DFT results

amorphous InGaZnO4, O atom (of those within 4 Å) whose 1s level changes most at an O vacancy (charge +2); LAK with a full core hole on r2SCAN geometries (remark: such values missed their lab check; a learned potential made the glass; some sites include a lasting rearrangement of the glass); centroid of the O K-edge X-ray absorption spectrum from 528 to 548 eV, broadened by 1 eV, aligned to the experimental peak of ZnO and averaged over the 4 O sites coordinated by 2 In and 1 Ga: 538.20 eV; E_centroid (O K-edge XAS, 528–548 eV, 1 eV broadening, calibrated to expt. ZnO peak, avg. of the 9 sites bonded to 2 In + 1 Ga + 1 Zn): 538.44 eV; centroid of the O K-edge X-ray absorption spectrum from 528 to 548 eV, broadened by 1 eV, aligned to the experimental peak of ZnO and averaged over the 6 O sites coordinated by 3 In and 1 Ga: 538.27 eV; centroid of the O K-edge X-ray absorption spectrum from 528 to 548 eV, broadened by 1 eV, aligned to the experimental peak of ZnO and averaged over the 4 O sites coordinated by 3 In and 1 Zn: 538.26 eV; centroid of the O K-edge X-ray absorption spectrum from 528 to 548 eV, broadened by 1 eV, aligned to the experimental peak of ZnO and averaged over the 6 O sites coordinated by 1 In and 2 Ga: 538.60 eV; E_centroid (O K-edge XAS, 528–548 eV, 1 eV broadening, calibrated to expt. ZnO peak, avg. of the 6 sites bonded to 1 In + 1 Ga + 1 Zn): 538.46 eV
surface step RhCl(CO)2* + Si* → Rh(CO)2* + SiCl* on the (111) face of rhodium; RPBE//rev-vdW-DF2; activation barrier from reactants adsorbed at infinite separation: 0.31 eV
Mo in Im-3m, Ru migration by the vacancy mechanism, path: the lowest for long-range travel, on Mo's site, paired with a vacancy of Mo; r²SCAN (remark: a rival form or path lies close; the same calculation in PBEsol missed its lab check); pressure derivative of the migration barrier, dE_m/dP: 0.0 Å3; lowest slope of migration energy vs. tensile biaxial strain in the (110) plane among hop orientations: -59 meV/%; dE_m/dε for in-plane biaxial strain, (110) plane (ε > 0 in tension, max. over orientations): 32 meV/%; (∂Em/∂ε)_min over orientations, uniaxial stress along [100], tension positive: -18 meV/%; largest (most positive) strain coefficient of the migration energy among orientations, under uniaxial tension along [100]: 9 meV/%
an isolated pair of neutral Kr and Mo atoms, lowest electronic state found, the interaction energy over the bare nuclei's repulsion; scalar-relativistic r2SCAN (remark: not checked against measurements); Coulomb screening function at an internuclear distance of 2.2 Å: 0.000232; Coulomb screening function at an internuclear distance of 2.4 Å: 0.000126; Coulomb screening function at an internuclear distance of 2.6 Å: 6.85e-05; Coulomb screening function at an internuclear distance of 2.8 Å: 3.72e-05; Coulomb screening function at an internuclear distance of 3 Å: 1.96e-05; Coulomb screening function at an internuclear distance of 3.25 Å: 7.73e-06
Σ3 [1-10] (11-1)/(-1-15) asymmetric tilt boundary in fcc gold; PBEsol + Landauer transport (remark: the same calculation in r2SCAN missed its lab check; a lower structure may exist); areal resistance: 0.250 fΩ m²; electron reflection coefficient R (mean), (11-1) side incidence: 16.0 %; electron reflection coefficient R (mean), (-1-15) side incidence: 19.4 %; conductance per area from the Landauer formula: 0.7069 ×10¹⁵ S/m²
polar orthorhombic (Pca21) ZrO2 with Mg on 3.12% of the cation sites and compensating vacancies on 1.56% of the O sites, (001) film at 0% biaxial strain, one quasi-random Zr31MgO63 cell, lowest unconstrained path found for polarization reversal in 32 formula units; HSE06 on r2SCAN+rVV10 geometries; calculated electronic band gap (at the transition state): 5.38 eV
amorphous oxide with a metal composition of In:Ga:Zn = 2:1:3, Ga atom (bonded to 5 O; to 4 O without the defect; 3.45 Å from the defect) at interstitial H (charge -1; as a hydroxyl; nearest metals Zn at 2.5 Å, Zn at 2.6 Å, In at 2.7 Å, In at 2.9 Å and Zn at 2.9 Å); LAK on r2SCAN geometries (remark: such values missed their lab check; a learned potential made the glass; it may ionize in a larger cell; metals trap two of the electrons, and in HSE06 such forms are almost never as stable as charge +1); C_Q (e²qQ/h) of ⁷¹Ga: -19.0 MHz
amorphous oxide with a metal composition of In:Ga:Zn = 2:2:1, O atom (bonded to 1 In, 2 Ga and 1 Zn at 1.89 to 2.21 Å), defect-free, quenched sample 5; r²SCAN (remark: such values missed their lab check; a learned potential made the glass; the sign means little, as η is near 1); C_Q(¹⁷O): -1.34 MHz; quadrupolar asymmetry: 0.96
ZnO (P63mc) at a doping level of 1.2×10²¹ cm⁻³ (2.78% substitution of O by I), periodic array of neutral dopants, at the undoped r2SCAN lattice, no spin-orbit coupling; TASK on r2SCAN geometries (remark: the same calculation in HSE06 missed its lab check); rigid-band blue shift of the absorption edge of the undoped host at the same electron density: 1.281 eV; m*e,opt of the undoped host in the RBA at matched carrier density: 0.460 mₑ; unscreened plasma frequency ħω_p (rigid-band model of the undoped host, same electron density): 1.88 eV
B1 MgO, Mg-site Y; r2SCAN with HSE06 band edges + a polaron self-interaction correction (remark: this method missed its lab check on levels); zero-phonon transition energy for hole capture by the q = 0 defect: 6.03 eV; Franck-Condon shift dFC for capture of a hole by a center of charge 0: 1.18 eV; average phonon energy for hole capture in charge state 0: 81 meV; lower bound on the electron–phonon coupling strength (Huang–Rhys S) for hole capture at defect charge 0: 14.5; classical barrier height Eb for nonradiative h⁺ capture at q = 0: 4.98 eV; PL band width W(300 K) for hole capture by the 0 state: 0.76 eV
monoclinic ZrO2, Zr-site Si, in its lowest form at each charge; DD-r2SCAN (remark: the supercell may bias an open shell's anisotropy; not checked against measurements); gradient of formation energy against tensile biaxial strain, (001) plane, charge +1, p-type limit (EF at VBM): 220 meV/%; formation energy strain slope, uniaxial tension ∥ [100], q = +1, EF − E_VBM = 0: -66 meV/%
cubic In2O3, In-site Ni, in its lowest form at each charge; DD-r2SCAN (remark: not checked against measurements); charge-state -1 relaxation volume, Fermi level pinned to the valence band edge: -4.6 Å3; charge-state -1 relaxation volume, Fermi level pinned to the conduction band edge: -10.3 Å3
cleavage of the CF2Cl–Br bond in gas-phase CF2ClBr; PBE0-D3(BJ)//ωB97X-D3(BJ) (remark: not checked against measurements); BDE at 0 K: 2.68 eV
CH3CCH2 + H⁺ + 2e⁻ channel in the electron ionization of gas-phase C3H6, parent molecule: propene; ωB97M-V//ωB97X-D3(BJ); Eth (thermochemical, 0 K): 18.02 eV
rutile cell of 16 TiO2 formula units with 2 Ti replaced with Al and 1 O atom removed, lowest arrangement found, (100) film at +2% biaxial strain, space group P1, the ideal rutile cell's axes, single domain at 0 K and fixed strain; r2SCAN+rVV10 with PBEsol's Born charges and ε∞ (remark: this method missed its lab check; the rutile cell can't hold a distortion that may lower it; the cell is polar, so this may be a frozen ferroelectric's response; undoped rutile TiO2 comes out much too soft); isotropic average of the static dielectric tensor: 101; out-of-plane ε(0): 80.4; a-axis static dielectric constant: 80.7; static relative permittivity along the b axis: 99.8; c-axis static κ: 123
gas-phase reaction AlEt2Cl + HF → AlEt2F + HCl; transition-state theory on ωB97M-V//PBE0-D3(BJ) (remark: not checked against measurements; the saddle lies below the separated products; the reactants first form a complex; the barrier from the reactants' complex may be much higher); log10 of the pseudo-first-order rate constant in s⁻¹ at 100 Pa of co-reactant and 200 °C: 6.4; log10 of the pseudo-first-order rate constant in s⁻¹ at 100 Pa of co-reactant and 300 °C: 5.7; log10 of the pseudo-first-order rate constant in s⁻¹ at 100 Pa of co-reactant and 400 °C: 5.2
F on O's site in amorphous In-Ga oxide (In:Ga = 1:5), mean over sites, Fermi level at the conduction band minimum, against ½F2 and ½O2; HISS (remark: a learned potential made the glass; not checked against measurements); defect formation energy, q = +1: 0.27 eV
oxidative addition Ir(acac)(CO)2 (g) + Si2H6 (g) → Ir(SiH3)2(acac)(CO)2 (g), acac: acetylacetonate; ωB97M-V//ωB97X-D3(BJ) (remark: this method missed its lab check on activation energies); Δ‡H at 298 K (singlet PES, referenced to separated reactants): 71.3 kJ mol⁻¹
beta-Si3N4, Si-site C adjacent to N-site C, charge +2, spin 1/2, on the N site with 3 Si at a mean 1.73 Å, about Cs symmetry, nucleus: N with 1 C at 1.36 Å and 2 Si at 1.80 to 1.86 Å, 2.4 Å from the atom with the most spin, mean of 2 alike; PBEsol on HSE06 geometries; isotropic part of the nitrogen-14 hyperfine tensor: 11.1 MHz; axial part b of the ¹⁴N hyperfine interaction (A∥ = a_iso + 2b): 1.27 MHz; CQ(¹⁴N): 2.27 MHz; net unpaired spin inside the atomic Voronoi polyhedron: 0.023 electrons
Si–N bond-breaking reaction between HF2⁻ and a cluster mimicking silicon nitride (SiF3-N(SiH3)2) under aqueous conditions, 3 further explicit waters, etchant at 1 mol/L, an alternative to the lowest path found, associative path; ωB97M-V/SMD//B3LYP-D4 (remark: this method missed its lab check; rough, as a constrained structure stands in for a saddle; ωB97M-V's Si-N barriers are far below those from measured etch rates); maximum Gibbs energy rise from the reactants or any minimum to a later transition state at 25 °C: 34.4 kJ mol⁻¹
a-HfO2 with a surface OH coverage of 6.7 per nm², reaction O-H* + HfCl4 → O-HfCl3* + HCl at a full inhibitor layer of butylphosphonic acid (bound by BuPO3H2 + OH* → PC4H10O3* + H2O; 3.3 per nm²), less one molecule per cell,, 1.19 nm² cell; r2SCAN+rVV10 (remark: not checked against measurements; one patch of a glass that a learned potential made); net reaction energy with reactants and products at infinite separation: -1.24 eV
Pd in Fm-3m, No. 225, slip by 1/6[11-2] on the (111) plane, beside an intrinsic fault, as in twinning; PBEsol on r2SCAN geometries (remark: not checked against measurements); unstable stacking energy measured from the perfect lattice, with relaxation only perpendicular to the slip plane: 325 mJ/m²; GSFE at full slip relative to the perfect crystal, out-of-plane relaxation only: 161 mJ/m²
perovskite SrTiO3 with 1 Ba for Sr in 4 formula units, (001) film clamped to the lattice of SrRuO3, space group Pm, pseudocubic axes a ≤ b; r2SCAN+rVV10 (remark: not checked against measurements; for one orientation of the dopants); lattice parameter along the a axis: 3.910 Å; b-axis length: 3.910 Å; c: 3.942 Å; V_cell/Z: 60.25 Å3; average cation–anion–cation bond angle between linked octahedra: 176.0 °
HfCp(NMe2)3 adsorbed on Ir(111), with a quarter layer of O in fcc hollows (2×2), coverage 0.98 per nm², intact; rev-vdW-DF2; shortest bond from adsorbate Hf to surface O: 2.28 Å
gas-phase dissociative electron attachment e⁻ + GeHMeCl → GeHMe⁻ + Cl; ωB97M-V//ωB97X-D3(BJ) (remark: not checked against measurements); Eth (thermochemical, 0 K): 2.36 eV
an isolated pair of neutral Ru and Pb atoms, lowest electronic state found, relative to the separate atoms; scalar-relativistic r2SCAN (remark: not checked against measurements); potential energy of interaction with the atoms 0.9 Å apart: 473.5 eV; potential energy of interaction with the atoms 1 Å apart: 300.7 eV
tBuCOOH adsorbed on bare α-MoO3(010), coverage 0.77 per nm², intact; HSE06-D3//r2SCAN+rVV10; adsorbate binding energy Eb (more negative = stronger binding): -0.51 eV
t-ZrO2 (101) slab in vacuum (P42/nmc, 6 cation layers), indexed on a 3.6 × 3.6 × 5.2 Å cell, bare, doped with 2 Gd for Zr and 1 O vacancy per 45 Å² cell, dopants in the outermost cation layer; r2SCAN+rVV10 (remark: not checked against measurements; the k-mesh can miss a band edge; 4f levels left out); ionization energy of the surface near the dopants: 6.86 eV; energy from the valence band maximum to the vacuum level at the far face: 6.99 eV; depth of the conduction band minimum below the vacuum level of the face near the dopants: 2.77 eV; far-side electron affinity: 2.89 eV; calculated electronic band gap (counting any surface states): 4.09 eV
Nb4N3 in I4/mmm, No. 139, W in solid solution, rich limits set by the pure elements or spontaneous vacancies, ignoring other compounds; PBEsol on r2SCAN geometries (remark: not checked against measurements; this route is in doubt); Q_int (equilibrium, Nb-rich, from the most stable site): 9.37 eV; Q_int (equilibrium, N-rich, from the most stable site): 11.41 eV
the gas-phase dissociative ionization e⁻ + TaF2(OH) → TaF2⁺ + OH + 2 e⁻; B2GP-PLYP-D3(BJ)//ωB97X-D3(BJ) (remark: not checked against measurements); Eth (thermochemical, 0 K): 13.67 eV
O-vacancy defect near the interface of an amorphous HfO2 film on amorphous In3GaZn2O8, 2.8 Å into the amorphous In3GaZn2O8 from interface 2, at a site bonded to 3 In + 1 Zn, Fermi level at the VBM of amorphous In3GaZn2O8, against O2 molecules; HSE (remark: one site in one model; a lower structure may be missing; not checked against measurements); formation energy (q = +2): -0.51 eV
the gas-phase ligand exchange Ta((CH3)3CN)(N(CH3)2)3 + Si2H6 → TaH((CH3)3CN)(N(CH3)2)2 + CH3N(CH3)SiH2SiH3; ωB97M-V//ωB97X-D3(BJ); κ_Eck at 100 °C for the highest-lying TS: 1; κ_Eck at 200 °C for the highest-lying TS: 1; κ_Eck at 300 °C for the highest-lying TS: 1; κ_Eck at 400 °C for the highest-lying TS: 1